Computed values

According to DFT-r2SCAN, the yttrium hafnium zirconium oxide Y16Hf15ZrO56 (R-3m) has a mean atomic volume of 13.0 Å³ per atom.